Computed values

Q: What does SOGGA give for FePt2Zn in P4/mmm, No. 123?
A: The electronic DOS in a window of about ±0.2 eV centered on the Fermi energy is 0.466 states/eV per atom, the Fermi-surface average of v_F is 5.816 10⁵ m/s, the near-E_F spin polarization is -36.39 % and the max. atomic spin moment m_s is 2.947 Bohr magnetons.

Task: estimate the rVV10 result for P4Se3 in R-3m, No. 166.
Answer: electronic DOS in a window of about ±0.2 eV centered on the Fermi energy 0.081 states/eV per atom

Task: estimate the PBEsol result for AsSeO in I4/mmm.
Answer: electronic DOS in a window of about ±0.2 eV centered on the Fermi energy 0.122 states/eV per atom

Q: What does r²SCAN give for Ta2Hf3VC3 in P3m1, No. 156?
A: The electronic DOS in a window of about ±0.2 eV centered on the Fermi energy is 0.689 states/eV per atom.

Q: What does r²SCAN give for CdIr2Sn2 in P-3m1, No. 164?
A: The electronic DOS in a window of about ±0.2 eV centered on the Fermi energy is 0.365 states/eV per atom.

Q: What does r²SCAN give for V3S2Se4 in P-3m1, No. 164 (in the Sn3S2Se4 lattice)?
A: The electronic DOS in a window of about ±0.2 eV centered on the Fermi energy is 0.778 states/eV per atom, the near-E_F spin polarization is 84.07 % and the max. atomic spin moment m_s is 1.582 Bohr magnetons.

Q: What does r²SCAN give for Hf3TaCN3 in Pm-3m, No. 221?
A: The electronic DOS in a window of about ±0.2 eV centered on the Fermi energy is 0.294 states/eV per atom.

Task: estimate the PBEsol result for La3SnO in Pm-3m, No. 221 (-1.6% biaxial strain parallel to (001)).
Answer: electronic DOS in a window of about ±0.2 eV centered on the Fermi energy 0.950 states/eV per atom, E_strain 6.591 meV/atom and mean biaxial stress (tension positive) -2.758 GPa

Task: estimate the HSE06 result for Hf3SnC in Pm-3m.
Answer: electronic DOS in a window of about ±0.2 eV centered on the Fermi energy 0.660 states/eV per atom

Task: estimate the OFR2 result for L10 VPt (remark: doubtful: the average over energy may be far from the value at the Fermi level itself, and can even change the other way).
Answer: electronic DOS in a window of about ±0.2 eV centered on the Fermi energy 0.661 states/eV per atom

Task: estimate the LDA result for SrCu2Ge in R-3m, No. 166.
Answer: electronic DOS in a window of about ±0.2 eV centered on the Fermi energy 0.323 states/eV per atom and Fermi-surface average of v_F 6.997 10⁵ m/s

Task: estimate the optB88-vdW result for MoCo in P4/mmm, No. 123 (in the MoIr lattice).
Answer: electronic DOS in a window of about ±0.2 eV centered on the Fermi energy 0.886 states/eV per atom, Fermi-surface average of v_F 4.189 10⁵ m/s and max. atomic spin moment m_s 0.000 Bohr magnetons

Q: What does LDA give for Ga4N3As in Pmm2, No. 25?
A: The electronic DOS in a window of about ±0.2 eV centered on the Fermi energy is 0.077 states/eV per atom.

Q: What does PBEsol give for YAu in Cmcm, No. 63?
A: The electronic DOS in a window of about ±0.2 eV centered on the Fermi energy is 0.706 states/eV per atom and the Fermi-surface average of v_F is 3.787 10⁵ m/s.

Task: estimate the PBEsol+SOC result for YTi2Mn3 in P4/mmm (remark: doubtful).
Answer: electronic DOS in a window of about ±0.2 eV centered on the Fermi energy 1.378 states/eV per atom, max. atomic spin moment m_s 2.855 Bohr magnetons and max. abs. orbital moment on a single atom 0.009 Bohr magnetons

Q: What does HSE06 give for MgPbCdCuTe4 in P2/m?
A: The electronic DOS in a window of about ±0.2 eV centered on the Fermi energy is 0.403 states/eV per atom.